{"formula": "orthorhombic perovskite cadmium metastannate(001) surface", "case": "slab thickness = 11.1 Å", "xc": "PBE", "electron affinity (EA) [eV]": 5.9}
{"formula": "Ta2WMoN4(010) surface", "sg": "Cm, monoclinic", "case": "slab thickness = 4.6 Å", "xc": "PBEsol", "work function φ [eV]": 3.6}